Sc4Ir2Au in R-3m | MACE-MPA-0 (machine-learned potential) | enthalpy of formation: -0.84 eV per atom
Cs2SbOF5 in I4mm | GGA-PBEsol | G_Hill: 5.28 GPa | Hill Young's modulus EH: 14.05 GPa | elastic stiffness constant C11: 21.14 GPa | elastic stiffness constant C12: 10.94 GPa | elastic stiffness constant C13: 10.16 GPa
GeAs4STe6 in P-3m1, on the lattice of GeSb4STe6 | r2SCAN+rVV10 (remark: without LO-TO splitting) | highest phonon wavenumber at q = 0 (without LO–TO splitting): 216 cm-1
RuV3 in Pm-3n | r²SCAN | mean atomic volume: 13.4 Å^3/atom
AlGa3N3Sb in P3m1 | PET-OMat-S (machine-learned potential) | mean atomic volume: 15.2 Å^3/atom
CsKRb2Ag4Te4 in I4mm | ωB97X | computed minimum direct band gap: 5.469 eV
Y3C in Immm | HISS | minimum optical phonon frequency ω_min at the Γ point (imaginary modes negative): 121.8 cm-1
AgBaP in P-6m2, -4.5% uniaxial strain along [0001], other dimensions held | WC | computed band gap: 0.00 eV
Mg2STe in P3m1, -3% uniaxial strain along [0001], other dimensions held | GGA-PBEsol (remark: without LO-TO splitting) | highest phonon wavenumber at q = 0 (without LO–TO splitting): 372 cm-1
La3HF2Cl6 in Cm | HSE06+D3(BJ) (remark: doubtful) | direction-averaged hole mass mh (harmonic mean): 3.557 m0
Zn3Cu2Sc3 in P-62m | rev-vdW-DF2 | average DOS within approximately ±0.2 eV of the Fermi level: 0.870 states/eV per atom
ordered Mg0.5Zn0.5Hf in P4mm | GGA-PBEsol | mean atomic volume: 19.4 Å^3/atom